Relaxed structures from a DFT study of the aqueous cleavage of the Ge-Si bond of GeH3-SiH3 (a cluster model of SiGe) by water (helped by H3PO4); 3 further explicit waters

They can include metastable forms and fragments. Learned potentials proposed many of the starting structures.

The reactants' complex (1 Ge, 17 H, 8 O, 1 P and 1 Si atoms, singlet), relaxed in B3LYP-D4 in a continuum of water:
28
pbc="F F F"
Ge 0.016 0.262 -2.853
Si -0.17 -1.98 -2.049
O 2.724 2.113 2.074
O 0.706 0.765 2.982
P -0.133 0.054 1.864
O -0.665 1.229 0.97
O 0.848 -0.815 0.989
O -1.182 -0.818 2.449
O -3.416 -1.422 1.004
O -2.809 0.817 -0.392
O 2.875 0.463 -0.148
H -1.376 0.786 -3.271
H 0.587 1.231 -1.803
H 0.929 0.306 -4.097
H -0.617 -2.843 -3.176
H -1.171 -2.084 -0.962
H 1.14 -2.489 -1.572
H 3.519 2.038 2.625
H 2.922 1.603 1.255
H 1.508 1.313 2.669
H -1.48 1.042 0.378
H 1.603 -0.336 0.533
H -2.635 -1.261 1.59
H -4.19 -1.332 1.58
H -2.688 0.626 -1.335
H -3.145 -0.024 0.015
H 3.665 -0.079 -0.305
H 2.635 0.833 -1.014

The products' complex (1 Ge, 17 H, 8 O, 1 P and 1 Si atoms, singlet), relaxed in B3LYP-D4 in a continuum of water:
28
pbc="F F F"
Ge -1.958 -1.525 1.304
Si 2.154 -2.215 0.106
O -2.698 1.426 -1.615
O 0.082 -0.586 -1.907
P 0.715 0.74 -2.47
O -0.472 1.671 -2.923
O 1.462 1.464 -1.283
O 1.657 0.477 -3.578
O 0.165 1.814 0.978
O -1.433 -0.195 0.152
O 1.706 1.045 3.058
H -0.754 -1.846 2.199
H -2.341 -2.673 0.366
H -3.151 -0.977 2.102
H 2.882 -1.926 -1.152
H 0.93 -2.998 -0.18
H 3.035 -3.01 1.001
H -3.376 0.976 -2.142
H -2.418 0.771 -0.926
H -0.523 -0.489 -1.092
H -1.357 1.583 -2.422
H 0.945 1.632 -0.433
H 0.721 1.576 1.768
H -0.202 2.694 1.151
H 1.797 -0.95 0.788
H -0.921 0.533 0.59
H 1.176 0.735 3.809
H 2.177 0.254 2.75
